Calculated properties

According to DFT-r2SCAN, the (0001) facet of Sr7CdAl12O24Se2 (space group R3m, #160) (remark: may be polar) has a surface energy σ of 1.34 J/m².
According to DFT-r2SCAN, TiGeSi (space group Cmcm, #63) has a mean surface energy of the equilibrium morphology of 1.242 J/m², a dominant facet family's share of the equilibrium crystal shape (ECS) area of 27 %, an equilibrium crystal shape (ECS) flatness of 1.15, an elongation of the equilibrium crystal habit of 1.05, a sphericity of the Wulff shape of 0.95 and a formation energy of a 5-nanometer particle of -0.299 eV per atom.
According to DFT-r2SCAN, interstitial Al in Co3Ni (space group P63/mmc) (remark: with one Co atom pushed out of its site, sensitive to the k-mesh, with the framework broken) has an Al binding energy (one added atom) of -3.44 eV.
According to DFT-r2SCAN, Ir8As23S (space group Pm, #6) has a shear modulus μ of 94 GPa and an elastic modulus (E) of 230 GPa.
According to DFT-HSE06, YNb2O5N (space group Pnma, #62) has a calculated min. direct gap of 3.42 eV, a calculated fundamental gap including spin–orbit effects of 3.42 eV, a volumetric mass density of 5.62 g/cm3 and an energy relative to competing phases of 81 meV/atom.
According to r2SCAN+rVV10, InSb2Se3 (space group C2/m) has a B0 of 22 GPa.
According to G₀W₀@r2SCAN, before the exciton, Al2Ge2O7 (space group C2/c, #15) has a calculated G0W0 band gap without excitonic effects of 7.01 eV.
According to DFT-r2SCAN, PaCr2B6 (space group Immm, #71) has an atomic volume of 9.1 A^3/atom.